First-principles data

compound, space group, theory, result
ErTaC₂, R-3m, SevenNet-0 (machine-learned potential), VRH shear modulus G 100.3 GPa; Young's modulus (Voigt–Reuss–Hill average) 256.7 GPa; C11 310.6 GPa; C12 106.2 GPa; C13 145.2 GPa; C33 346.5 GPa
LuTaO4, Pmn21, SevenNet-l3i5 (machine-learned potential), VRH shear modulus G 21.89 GPa; Young's modulus (Voigt–Reuss–Hill average) 61.45 GPa; νH 0.404; longitudinal acoustic velocity (polycrystalline average) 4.983 km s⁻¹; isotropic aggregate VS 2.004 km s⁻¹; elastic Debye temperature θD 243.7 K
Sc₂YInO₆, Cm, SevenNet-0 (machine-learned potential), VRH shear modulus G 30.40 GPa; Young's modulus (Voigt–Reuss–Hill average) 84.48 GPa; νH 0.390; longitudinal acoustic velocity (polycrystalline average) 5.918 km s⁻¹; isotropic aggregate VS 2.516 km s⁻¹; elastic Debye temperature θD 355.9 K
In₈N₇P, Cm, SevenNet-l3i5 (machine-learned potential), VRH shear modulus G 40.17 GPa; Young's modulus (Voigt–Reuss–Hill average) 107.7 GPa
CsPbClI₂, Pmmm, PET-OMAD-S (machine-learned potential), VRH shear modulus G 4.37 GPa; Young's modulus (Voigt–Reuss–Hill average) 12.06 GPa; νH 0.379; longitudinal acoustic velocity (polycrystalline average) 2.125 km s⁻¹; isotropic aggregate VS 0.938 km s⁻¹; elastic Debye temperature θD 90.65 K
In₃P₂As, C222, GFN1-xTB (tight binding), VRH shear modulus G 21.04 GPa; Young's modulus (Voigt–Reuss–Hill average) 56.74 GPa; maximum zone-centre vibrational frequency of the computational cell 337.2 cm^-1; E − E(I-4m2 ordering) -3.856 meV/atom
Pt₇Cu₃, C2, PET-OMat-S (machine-learned potential), VRH shear modulus G 57.74 GPa; Young's modulus (Voigt–Reuss–Hill average) 158.8 GPa
Cu₂BiCl, R3m, MACE-MPA-0 (machine-learned potential), VRH shear modulus G 11.48 GPa; Young's modulus (Voigt–Reuss–Hill average) 31.88 GPa; C11 51.69 GPa; C12 41.24 GPa; C13 31.31 GPa; C33 141.8 GPa
HgZnS2, R3m, Stillinger-Weber (force field), VRH shear modulus G 28.24 GPa; Young's modulus (Voigt–Reuss–Hill average) 76.43 GPa; C11 131.5 GPa; C12 66.22 GPa; C13 63.89 GPa; C33 130.0 GPa
Ti₃VO₈, Cm, PBEsol, VRH shear modulus G 63.92 GPa; Young's modulus (Voigt–Reuss–Hill average) 172.9 GPa; maximum site-projected spin moment 0.655 Bohr magnetons
Sc5Al2As7, C2/m, SevenNet-l3i5 (machine-learned potential), VRH shear modulus G 33.43 GPa; Young's modulus (Voigt–Reuss–Hill average) 88.34 GPa; νH 0.321; longitudinal acoustic velocity (polycrystalline average) 5.183 km s⁻¹; isotropic aggregate VS 2.659 km s⁻¹; elastic Debye temperature θD 325.8 K
In₃GaAs₂Bi₂, R3m, PET-OMAD-S (machine-learned potential), VRH shear modulus G 17.71 GPa; Young's modulus (Voigt–Reuss–Hill average) 46.75 GPa; C11 68.92 GPa; C12 31.96 GPa; C13 27.21 GPa; C33 79.46 GPa
In₂PAs, R3m, SevenNet-0 (machine-learned potential), VRH shear modulus G 22.24 GPa; Young's modulus (Voigt–Reuss–Hill average) 58.06 GPa; C11 83.53 GPa; C12 35.89 GPa; C13 32.14 GPa; C33 80.10 GPa
ZrMo2N3, C2/m, MACE-MPA-0 (machine-learned potential), VRH shear modulus G 70.93 GPa; Young's modulus (Voigt–Reuss–Hill average) 195.6 GPa; νH 0.379; longitudinal acoustic velocity (polycrystalline average) 6.738 km s⁻¹; isotropic aggregate VS 2.973 km s⁻¹; elastic Debye temperature θD 446.4 K
MgCdZn₂O₄, P-42m, SevenNet-0 (machine-learned potential), VRH shear modulus G 33.86 GPa; Young's modulus (Voigt–Reuss–Hill average) 92.57 GPa; C11 139.7 GPa; C12 105.5 GPa; C13 104.6 GPa; C33 135.3 GPa
LiLaP₂O₇, I-4m2, MACE-MPA-0 (machine-learned potential), VRH shear modulus G 76.37 GPa; Young's modulus (Voigt–Reuss–Hill average) 191.3 GPa; C11 290.2 GPa; C12 136.3 GPa; C13 80.56 GPa; C33 123.7 GPa